DFT results

amorphous GaZnO_x (Ga/Zn = 5/1), mean spectrum of 8 random O atoms, sample 6, generated by quenching, no defect introduced, smeared by 1 eV, energy axis anchored to the peak position measured for ZnO; LAK with a full core hole on r²SCAN geometries (remark: such values missed their lab check; a learned potential made the glass); onset of the O K-edge absorption (where the cross-section reaches 0.25 Mb) 532.57 eV; centroid of the O K-edge absorption (over 528 to 548 eV) 538.80 eV; peak energy of the O K-edge absorption (the only peak) 534.5 eV
H-terminated Si(100)-(2×1) (one H per dimer atom), band of the skeletal bend at C bonded to two C and O (mixed with the rock of CH3 bonded to C; C-C stretch of CH bonded to two C; the highest in wavenumber of 4 such; 2 modes per cell) at the reacting site after the step Si-H* + Ir(acac)3 → Si-Ir(acac)2* + Hacac, lateral cell size 1.2 nm²; rev-vdW-DF2 (remark: not checked against measurements; the product may have lower forms); infrared intensity (per cell, field normal to the surface) 0.1 km/mol
OH-terminated α-cristobalite SiO2(101) with 4.9 single Si-OH groups per nm², band of the Zn-O stretch of O bonded to Hf and Zn (the higher in wavenumber of 2 such; one mode per cell) at the reacting site after the step Hf-O-H* + ZnEt2 → Hf-O-ZnEt* + C2H6 (earlier: HfCl4 binds at O-H and loses Cl as HCl, then H2O replaces the grafted group's Cl with OH, releasing HCl (three times)), lateral cell size 1.6 nm²; r²SCAN+rVV10 (remark: the product may have lower forms); mean length of the stretching bonds 1.862 Å; Cartesian force constant between the bond's two atoms (along the bond) 12.4 eV/Å²
fluorinated m-HfO2(-111) (18.3 F/nm²), one impact of a neutral 50 eV Ar atom, incidence normal to the surface, impact site 0.1 Å from the uppermost Hf atom, passing 0.54 Å from F sitting 1.8 Å above the top and 0.10 Å from Hf sitting at the top, target at 0 K; r²SCAN molecular dynamics (remark: not checked against measurements; one trajectory, not a mean); number of the slab's bonds left broken (between the atoms that remain, after relaxing) 7; number of new bonds in the slab (between the atoms that remain, after relaxing) 6
hydroxylated α-Al2O3(0001) surface with 15.3 bridging OH groups per nm², surface O atom (bonded to H and 2 Al, and to Al of the adsorbate; donating 2 H bonds to O; 0.1 Å above the adsorbate-free surface's top heavy atom) beside the adsorbed product of the step O-AlMe(OiPr)* + H2O2 → O-Al(OMe)(OiPr)* + H2O (earlier: AlMe2(OiPr) monomer binds at O-H and loses Me as CH4), surface coverage 0.73 nm⁻²; r²SCAN ΔSCF on r²SCAN+rVV10 geometries (remark: its lab check passed, but had no case like this; the product may have lower forms); core-level O 1s binding energy (from the vacuum level of the adsorbate-free surface, calibrated to one measured line) 536.21 eV; core-level O 1s binding-energy shift (relative to the substrate's own line) 1.97 eV; initial-state part of the O 1s shift (relative to the substrate's own line) 1.37 eV; final-state (screening) part of the O 1s shift (relative to the substrate's own line) 0.60 eV
hafnon (HfSiO4), Cu interstitial; DD-RSH-CAM (remark: a lower state may be missing; the carriers may be the host's own; less sure for a partly filled d or f shell; this method missed its lab check); transition level above valence band (+2/+1) 4.11 eV; transition level below conduction band (+2/+1) 4.78 eV; transition level above valence band (+1/-1) 7.18 eV; transition level below conduction band (+1/-1) 1.72 eV
an extra N atom in amorphous Ta50N32O18, mean over cells, no tunneling; RPBE + harmonic transition-state theory on rescaled r²SCAN geometries and vibrations (remark: not checked against measurements; a site's energy may be too low, if the glass itself settled; a most stable site has a host atom moved to another place, and a lower one may have been missed; a cell of the glass isn't fully settled; the settled glass's own saddles weren't calculated, which makes the barrier unsure; an unconverged hop may be higher; exchange with the host's own atoms wasn't searched, and may be easier; for H in metallic glasses such barriers are mostly above the measured ones; a learned potential made the glass; may be off by several orders of magnitude); log10 of the diffusivity in m²/s (25 °C) -48.3; log10 of the diffusivity in m²/s (100 °C) -39.9; log10 of the diffusivity in m²/s (400 °C) -25.1
NbSi2 [P6222], free-standing 2.2 nm thick (0001) film, 10 atomic layers; PBEsol on rescaled r²SCAN geometries (remark: this method missed its lab check on elements' work functions); work function 4.09 eV
interstitial H in amorphous Sn-Zn oxide (Sn:Zn = 2:1), mean over sites; HSE06 (relaxed in HSE06) + transition-state theory with r²SCAN prefactors (remark: a learned potential made the glass; not checked against measurements; in r2SCAN it would probably ionise first at most sites; a larger cell would probably lower r2SCAN's barrier at some sites); log10 of the lowest-barrier hop's rate per second (charge -1, H moves among the metals, at 100 °C) 2.4; log10 of the lowest-barrier hop's rate per second (charge -1, H moves among the metals, at 250 °C) 5.5; log10 of the lowest-barrier hop's rate per second (charge -1, H moves among the metals, at 400 °C) 7.2
N vacancy close to the Si(111)/Si3N4 interface, 3-coordinated site (all Si) in amorphous Si3N4, 0.8 Å away from interface 1; r²SCAN (remark: one site in one model; shallow levels aren't counted); stable charge across the gap of Si 1 e
zinc blende InP, P-on-In antisite, total magnetization (μB): 0 for q = +2, 1 for q = +1; DD-r²SCAN (remark: such values missed their lab check); relaxation energy (charge +2, from the geometry of charge +1) 0.56 eV; Huang Rhys factor (charge +2, from the geometry of charge +1) 25; effective phonon energy (charge +2, along the +2/+1 configuration coordinate) 22 meV; relaxation energy (charge +1, from the geometry of charge +2) 0.30 eV; Huang Rhys factor (charge +1, from the geometry of charge +2) 20; effective phonon energy (charge +1, along the +2/+1 configuration coordinate) 14 meV
HfZrO4 [Pc], Y on Zr's site next to a vacancy of O, on the O site with 1 Hf + 2 Zr neighbours at a mean 2.11 Å, net spin 1 μB at charge 0 and 0 μB at charge -1, in a metastable form at charge -1; HISS (remark: the pair isn't bound at some charges; such barriers missed their lab check, and real ones can be far lower); classical capture barrier from the configuration-coordinate curves (electron capture at charge 0) 0.06 eV; Marcus capture barrier (electron capture at charge 0) 0.05 eV
wurtzite AlN, Al-site Ge adjacent to N-site O, q = +1, S = 1/2, approximate Cs symmetry; HSE06 (remark: this charge is never the stable one); net spin on all the Al atoms 0.07 electrons; net spin on all the Ge atoms 0.44 electrons; net spin on all the N atoms 0.33 electrons; net spin on all the O atoms 0.17 electrons
a-InGaZnO4 (cooling rate 270 K/ps), O atom (bonded to 1 In, 1 Ga and 1 Zn; 2.51 Å from the defect) at an O vacancy (charge +2; the missing O was bonded to 1 In, 1 Ga and 1 Zn; nearest metals Zn at 1.9 Å, In at 2.2 Å, Zn at 2.5 Å, Ga at 3.1 Å and Zn at 3.4 Å); LAK on r²SCAN geometries (remark: such values missed their lab check; a learned potential made the glass; includes a lasting rearrangement of the glass); quadrupole coupling C_Q of ¹⁷O 4.91 MHz
bare monoclinic-phase ZrO2 (-111) substrate, C atom (bonded to 3 H and In, and to Zr of the surface) of intact adsorbed InMe3, surface coverage 0.75 nm⁻²; HSE06 ΔSCF on r²SCAN+rVV10 geometries (remark: not checked against measurements); core-level C 1s binding-energy shift (relative to C bonded to 3 H and In in gaseous InMe3) -0.95 eV
individual Fe atom on a free-standing 1H-MoSe2 membrane with a hole of one Mo atom and the six Se atoms bonded to it, at its adsorption site; r²SCAN+rVV10 (remark: this method missed its lab check); distance from the sheet's mid-plane 0.38 Å
dissociation of adsorbed HCOOH into adsorbed HCO and OH on Ru(10-15) with 1.8 cyclopentadienyl (Cp) per nm² already adsorbed, simulation cell of 1.69 nm² in the surface plane; RPBE//rev-vdW-DF2; activation barrier from the adsorbed reactant 0.60 eV; reverse activation barrier from the separately adsorbed products 1.09 eV
AlH2Cp adsorbed on Al-terminated Ni2Al3(10-11); detailed balance with unit sticking on RPBE//rev-vdW-DF2 (remark: the same calculation in rev-vdW-DF2 missed its lab check on binding energies; an adsorbate's ring lies on the surface, and has nearly left its metal); log10 of the desorption rate constant in s⁻¹ (200 °C) 8.5; log10 of the desorption rate constant in s⁻¹ (300 °C) 10.5; log10 of the desorption rate constant in s⁻¹ (400 °C) 11.9
amorphous In-Ga-Zn oxide (In:Ga:Zn = 3:1:1), O atom (of a hydroxyl; neighbours In at 2.13 Å (which has 5 O), In at 2.16 Å (5 O); H at 0.983 Å; 0.98 Å from the defect) at interstitial H (charge -1; as a hydroxyl; nearest metals In at 2.4 Å, In at 2.7 Å, In at 2.7 Å, In at 3.0 Å and Ga at 3.2 Å); r²SCAN (remark: such values missed their lab check; a learned potential made the glass; the structure isn't a minimum in HSE06; it may ionize in a larger cell; metals trap two of the electrons, and in HSE06 such forms are almost never as stable as charge +1); quadrupole coupling C_Q of ¹⁷O -5.15 MHz; field-gradient asymmetry η 0.57
SiF4/Ir(100) adsorption system; rev-vdW-DF2; F-Si bond length within the adsorbate 1.57 Å
elementary step CHCHCHCHCHCO* + * → CHCHCHCHCH* + CO* on Rh(100); rev-vdW-DF2; C-C distance in the transition state (breaking bond) 1.84 Å; magnitude of the transition state's imaginary frequency (rigid slab) 404 cm-1; net Bader charge on the adsorbate in the transition state -0.62 e; zero-point correction to the forward barrier -0.04 eV
amorphous In-Ga-Zn-O (In:Ga:Zn = 2:1:1), In atom (bonded to 7 O; 2.95 Å from the defect) at interstitial H (charge -1; as a hydroxyl; nearest metals Ga at 2.2 Å, Zn at 2.3 Å, In at 2.4 Å, In at 3.0 Å and In at 3.0 Å); r²SCAN (remark: not checked against measurements; a learned potential made the glass; it may ionize in a larger cell; metals trap two of the electrons, and in HSE06 such forms are almost never as stable as charge +1; without the cell's charged background, about 0.2 eV higher per unit of positive charge; with the core hole its sign may differ); initial-state In 1s binding-energy shift (relative to its element's mean in the defect-free film) 0.35 eV; initial-state In 1s binding-energy shift (relative to the same atom without the defect) 0.20 eV
PbF2(111) in the β phase, reaction Pb* + F* + HNMe2(g) → Pb(NMe2)* + HF(g) at a top Pb atom (originally bonded to 7 F), lateral cell area of 1.35 nm²; HSE06-D3(BJ)//r²SCAN+rVV10 (remark: not checked against measurements; may include a rearrangement of the surface); reaction energy of the ligand's uptake 1.51 eV
bilayer of GaSe-type GaInS2 (S-Ga-In-S from the bottom) on SnSe2 in AbC CaaC stacking, stacking sequence read from the bottom up, capital letters denote anions, lattice-matched by strain; HSE06-D3(BJ) on r²SCAN+rVV10 geometries (remark: not checked against measurements; sensitive to the layer spacing, which this method didn't relax); energy relative to AbC AbbA stacking 115.16 meV per unit cell
one HF molecule on free-standing graphene with a trivacancy; r²SCAN+rVV10 (remark: r2SCAN+rVV10 missed its lab check on the few such cases measured; the molecule can also react with the sheet); adsorption energy (in its physisorption well, negative if bound) -0.241 eV
initially bare Si-Co-Si-trilayer-terminated CoSi2(111) after adsorption of 12.8 N per nm², reaction N(g) → N(surface), lateral cell area of 1.10 nm²; r²SCAN+rVV10 (remark: not checked against measurements; a rebuilt layer, which a real surface needn't reach); mean reaction energy (from zero up to this coverage) -6.24 eV
reconstructed clean β-Si3N4(0001) surface after adsorption of 5.3 Cl/nm², lateral cell area of 1.50 nm²; r²SCAN+rVV10 (remark: a rebuilt layer, which a real surface needn't reach); mean Bader charge (added Cl bonded to 1 Si) -0.78 e; mean Cl-Si bond length (added Cl bonded to 1 Si) 2.037 Å
interstitial O in amorphous In-Ga-Zn-O with an In:Ga:Zn atomic ratio of 2:1:3, at a site where it rests at charge 0 as a peroxide ion, with O bonded to Zn at 2.01 Å, Ga at 2.13 Å, Zn at 2.39 Å, and O bonded to Zn at 1.98 Å, Zn at 2.09 Å, In at 2.50 Å; r²SCAN (remark: a learned potential made the glass; not checked against measurements, and a related check on crystals missed; one site in one model; includes a lasting rearrangement of the glass); transition level above valence band (0/-2) 0.74 eV
bond scission in SiH3N(CH3)2* to give N(CH3)2* and SiH3* on Si-terminated NiSi2(111) with a pre-existing Ni adlayer of 15.6 atoms per nm², simulation cell of 1.15 nm² in the surface plane; r²SCAN+rVV10//rev-vdW-DF2 (remark: the same calculation in rev-vdW-DF2 missed its lab check on clean surfaces' barriers); activation barrier from the adsorbed reactant 1.21 eV; energy of the transition state relative to the gas-phase reactant -1.58 eV
CHOH* → HCO* + H* on Al/Cu-terminated η2-CuAl(001) (axes b < c < a); harmonic transition-state theory on RPBE//rev-vdW-DF2; log10 of the forward rate constant in s⁻¹ (200 °C) 7.4; log10 of the forward rate constant in s⁻¹ (300 °C) 8.4; log10 of the forward rate constant in s⁻¹ (400 °C) 9.1; log10 of the backward rate constant in s⁻¹ (300 °C, per site at unit coverages) 1.6
zincite (ZnO), Zn-site Ga adjacent to an O-site vacancy, total magnetization (μB): 1 for q = +2, 0 for q = +1; DD-r²SCAN + one-dimensional multiphonon theory with HSE06 coupling (remark: one charge is never the lowest (negative U); the pair isn't bound at some charges; from an extrapolated curve; such values missed their lab check badly, and real capture can be far faster); direct multiphonon capture cross-section at 300 K (hole capture at charge +1) 3.5e-19 cm²
MgZn3Se4 [P-43m], Mg-site Re, ordered alloy; DD-RSH-CAM; emission width at 300 K (electron capture at charge +2) 0.29 eV